compound, space group, functional, calculated electronic band gap [eV]
BiGaIn₂S₆, P2₁/m, HSE06, 2.7